Calculated properties

Formula & Symmetry & Case & Method & Remark & Result \\
\hline
tetragonal GaAl$_{2}$CuLa & I4mm & +3% biaxial strain parallel to (001) & r²SCAN & - & frequency of the lowest Γ-point optical mode (negative values denote imaginary frequencies) 97.99 cm^-1 \\
orthorhombic IrTaSi$_{2}$ & Pmc2$_{1}$ & - & HSE03 & - & electronic DOS in a window of about ±0.2 eV centered on the Fermi energy 0.208 states/eV per atom \\
monoclinic Sn$_{3}$Pb$_{3}$Se$_{2}$Te$_{4}$ & C2/m & under biaxial strain of +3% in the (010) plane, other dimensions fixed & HSE & - & calculated E$_{g}$ 0.65 eV \\
rhombohedral AgCaSeCl & R$\bar{3}$m & -1.5% biaxial strain parallel to (0001) & rVV10 & without LO-TO splitting & highest Γ-point phonon frequency 251 cm^-1 \\